First-principles data

According to r2SCAN+rVV10, Ba2OTe (P4/nmm) has a formation energy of -2.52 eV/atom. According to DFT-r2SCAN, hexagonal NiP (No. 194) has a formation energy of -0.42 eV/atom. According to DFT-r2SCAN, rhombohedral ordered Hf₀.₅Ti₀.₅C (No. 166) has a density of 9.16 g/cm³, an energy above competing phases of 48 meV/atom, a cohesive energy of 7.57 eV/atom and a states at Fermi level of 0.12 per eV per atom. At the phonons alone in r2SCAN, at 300 K level, monoclinic LiN₄Ti₃ (No. 12) (spin-orbit: if heavy) shows a phonon-limited resistivity at 300 K of 30.38 μΩ cm and a mean free path of electrons at 300 K in r2SCAN, with any correction for spin-orbit coupling of 6.9 nm. According to DFT-r2SCAN, tetragonal Cu₅HgSe₄Sn₂Te₄ (No. 111) has a bulk modulus of 57 GPa. At the DFT-r2SCAN level, the (311) surface plane of cubic BiGa₄Sb₃ (No. 215) shows a surface energy of 0.57 J/m2. At the DFT-r2SCAN level, tetragonal CoMn₅N₄ (No. 123) shows a bulk modulus of 139 GPa. According to r2SCAN+U, Zn3MoO4 (P42/mmc) has a shear modulus of 39 GPa and a Young's modulus of 106 GPa. According to r2SCAN+U, MoO (P42/mmc) has a formation energy of -1.36 eV/atom. According to DFT-r2SCAN, cubic As₂S₆Zn₃ (No. 217) has a formation energy of -0.58 eV/atom. At the DFT-HSE06 level, tetragonal ordered Mg₀.₅Cd₀.₅Sn₀.₅Ge₀.₅P₂ (No. 82) shows a volume of 23.7 Å³/atom. According to DFT-r2SCAN, the (100) surface plane of tetragonal InO (No. 139) has a surface energy of 0.77 J/m2. At the DFT-r2SCAN level, the (101) surface plane of tetragonal GeIPSn₄ (No. 82) shows a surface energy of 0.38 J/m2. At the DFT-r2SCAN level, B19 IrMo shows a root-mean-square Fermi velocity of 6.43 10⁵ m/s, a plasma frequency along a of 6.85 eV, a plasma frequency along b of 7.30 eV and a plasma frequency along c of 6.55 eV. According to r2SCAN+U, monoclinic Bi₂CoMnO₆ (No. 14) has a largest atomic moment of 2.76 μB, a magnetisation of 0.59 T and a lead of parallel spins over the best other order of 17 meV per magnetic atom. At the an optimally tuned hybrid with spin-orbit coupling level, zincblende InP shows a calculated band gap of 1.58 eV. As measured, it has a band gap of 1.35 eV (sphalerite, at Γ). According to r2SCAN+rVV10, rhombohedral Bi₃InSb₆ (No. 166) has a net magnetic moment of 0.00 μB/atom. According to r2SCAN+rVV10, Tl2ReTcSe4 (R-3) has a formation energy of -0.50 eV/atom. According to r2SCAN+rVV10, Sr2GaGeO6 (Fm-3m) has a plasma frequency along a of 2.16 eV, a plasma frequency along b of 2.16 eV, a plasma frequency along c of 2.16 eV and a highest plasma frequency of any direction of 2.16 eV. At the DFT-r2SCAN level, trigonal O₆Sn₂Zr (No. 162) shows a lattice thermal conductivity in its best direction at 300 K by the Boltzmann equation in r2SCAN of 17.68 W/(m K). At the r2SCAN with the gap of HSE06, with independent particles level, YBi2O4I (P4/mmm) shows a film's extinction coefficient k at 248 nm of 1.02 and a film's refractive index n at 248 nm of 2.98. At the DFT-r2SCAN level, the (001) surface plane of tetragonal CaCs₂H₄ (No. 139) shows a surface energy of 0.11 J/m2. At the DFT-r2SCAN level, Cd2In4Bi (P-1) shows a formation energy of 0.04 eV/atom. At the DFT-r2SCAN level, tetragonal ordered Mg₀.₂₅Zn₀.₇₅Au (No. 123) shows a volume of 16.1 Å³/atom.